monoclinic MoAsP (#13); HSE06; calculated bandgap: 0.00 eV
monoclinic Ga2AlTi6N3 (#12), C2/m ordering, 67% unlike pairs; HSE12s; calculated bandgap: 0.00 eV
tetragonal Co6BSnPb (#131); r²SCAN; calculated bandgap: 0.00 eV
Sc5Rh4Cu (P4/mmm), +4.5% shear strain between [100] and [001]; optPBE-vdW; calculated bandgap: 0.00 eV
rhombohedral Al3Ga4NP6 (#160); HSE06; calculated bandgap: 1.22 eV
beta-CrPO4 (Cmcm), no spin; WC; calculated bandgap: 0.00 eV
tetragonal GaFeMo2N (#123), keeping the Cr2FeGaN lattice; PBEsol+SOC; calculated bandgap: 0.00 eV
tetragonal Pb2Cu2Ce (#139); HSE06; calculated bandgap: 0.00 eV